| Formula | Symmetry | Case | Functional | Remark | Result |
|---|---|---|---|---|---|
| Sn(NMe2)4 adsorbed on fluorinated rutile TiO2(110), with 5.2 terminal F and 5.2 bridging F per nm² | - | coverage 0.87 per nm², intact | RPBE-D3//r2SCAN+rVV10 | not checked against measurements; the gap nearly closes, so it's sensitive to the cell and method; depends on the slab's thickness; the surface is metastable, as it has a lower form | adsorption energy (negative if bound) -1.40 eV |
| sapphire (Al$_2$O$_3$) | - | Hf$_\text{Al}$-Hf$_\text{Al}$ associate, charge 0, spin 1, about Ci symmetry, nucleus: Al with 6 O at 1.83 to 1.99 Å, 2.9 Å from the atom with the most spin, mean of 2 alike | PBEsol on HSE06 geometries | the ground state is unsure; the isotropic part lacks core polarization | isotropic ²⁷Al hyperfine coupling a 5.53 MHz; axial ²⁷Al hyperfine coupling b (A∥ = a + 2b) 0.37 MHz |
| gas-phase dissociative electron attachment e⁻ + Y(iPr)Cl$_2$ → YCl$_2$⁻ + iPr | - | - | PBE0-D3(BJ)//ωB97X-D3(BJ) | not checked against measurements | thermochemical threshold energy at 0 K 1.14 eV |
| amorphous In-Zn mixed oxide with a molar In-to-Zn ratio of 1:5 | - | In atom (bonded to 6 O; 3.60 Å from the defect) at an O vacancy holding one H (charge +1; as H on metal; the missing O was bonded to 4 Zn; nearest metals Zn at 1.9 Å, Zn at 1.9 Å, Zn at 2.1 Å, Zn at 2.6 Å and Zn at 3.2 Å) | DFT (r2SCAN) | such values missed their lab check, which had only other elements; a learned potential made the glass; the sign means little, as η is near 1 | quadrupole coupling C_Q of ¹¹⁵In 201 MHz; field-gradient asymmetry η 0.91 |
| polar orthorhombic (Pca21) ZrO2 with La on 6.25% of the cation sites and compensating vacancies on 1.56% of the O sites | - | clamped to the polar phase's (111) plane at +1% biaxial strain, in its own lowest orientation, one quasi-random Zr30La2O63 cell | DFT-LDA | not checked against measurements | energy relative to the polar Pca21 film 0.0 meV per formula unit |
| monoclinic ZrO2 | P21/c | Ag on Zr's site, charge -2, spin 1/2, about C1 symmetry, nucleus: O with 4 Zr at 2.12 to 2.28 Å, 4.49 Å from the atom with the most spin | PBEsol on HSE06 geometries | - | isotropic ¹⁷O hyperfine coupling a -4.14 MHz; axial ¹⁷O hyperfine coupling b (A∥ = a + 2b) -2.62 MHz; quadrupole coupling eQVzz/h of ¹⁷O -0.74 MHz; net spin on the atom (in its Voronoi cell) 0.016 electrons |
| NH$_2$NH adsorbed on the Ru(10-15) surface with 1.8 preadsorbed acetylacetonate ligands per nm² | - | 1.69 nm² cell, acac: acetylacetonate | optB88-vdW//rev-vdW-DF2 | the same calculation in rev-vdW-DF2 missed its lab check on clean surfaces | formation energy (against NH3(g) and H2(g)) -0.07 eV |
| bare, unpassivated (110) GaAs | - | F atom (bonded to C; F-C 1.37 Å; one of 4 alike) of intact adsorbed hexafluorobutadiene, coverage 0.74 per nm² | HSE06 ΔSCF on r2SCAN+rVV10 geometries | not checked against measurements | core-level F 1s binding-energy shift (relative to F bonded to C in gaseous C4F6, a mean over 4 such atoms) -2.68 eV |
| amorphous Ga2O3 | - | O atom (neighbours Ga at 1.83 Å (which has 4 O), Ga at 1.89 Å (5 O), Ga at 2.01 Å (6 O)), defect-free, quenched sample 6, 1 eV broadening, energy scale calibrated to ZnO's measured peak | r2SCAN with a full core hole | not checked against measurements; a learned potential made the glass | peak cross-section of the O K-edge absorption (1st of 2 peaks) 1.20 Mb; peak cross-section of the O K-edge absorption (2nd of 2 peaks) 0.89 Mb |
| HfZrO$_4$ | Pc | N$_\text{O}$ defect, on the O site with 2 Hf + 2 Zr neighbours at a mean 2.19 Å, net spin 0 μB at charge +7 and 1 μB at charge +6, in a metastable form at charge +6 | DFT (r2SCAN) | it has rearranged away from the named sites; one charge is never the lowest (negative U); an unsure charge correction; a lower structure may be missing; such values missed their lab check | relaxation energy (charge +7, from the geometry of charge +6) 1.09 eV; Huang Rhys factor (charge +7, from the geometry of charge +6) 27; effective phonon energy (charge +7, along the +7/+6 configuration coordinate) 34 meV; effective phonon energy (charge +6, along the +7/+6 configuration coordinate) 32 meV |
| bilayer of H-WSTe (S-W-Te from the bottom) on H-WSTe (Te-W-S from the bottom) sliding from AbA BcB to AbA CaC stacking | - | sites lettered from the bottom, anions in capitals | rev-vdW-DF2 | not checked against measurements | lattice constant (fixed at the lone layer's) 3.346 Å; change in the electrostatic potential step (vacuum above minus below) 173.3 mV; switchable 2D polarization (half the magnitude of the change in the vertical dipole per area) 0.767 pC/m; 2D elastic constant C11 of one layer 120.4 N/m; 2D elastic constant C12 of one layer 20.3 N/m |
| amorphous HfO2 with 6.7 OH per nm², then modified (added HCl: 0.8 per nm²) | - | recoil ejection of Cl from the surface, kick along the outward normal to the Cl atom, which has 1 Cl-Hf bond to the surface and lies 1.27 Å below the highest atom, 1.19 nm² cell at 0 K | DFT (r2SCAN) | not checked against measurements; a learned potential made the glass | frozen-atom removal energy (to take neutral Cl far away with every atom frozen) 5.75 eV |